{"compound": "gas-phase silylation reaction Rh(CH₂CHCH₂)₃ + SiH₂Cl₂ → Rh(CH₂CHCH₂)₂(SiHCl₂) + CH₃CHCH₂", "method": "r2SCAN-D4//ωB97X-D3(BJ)", "remark": "not checked against measurements", "ΔH of reaction at 298 K [kJ/mol]": -68.5}
{"compound": "am-Ta₅₀C₂₅N₂₅", "system": "non-spin-polarized DFT", "method": "PBEsol on rescaled r2SCAN cells", "remark": "not checked against measurements; a learned potential made the glass", "mass density [g/cc]": 13.45}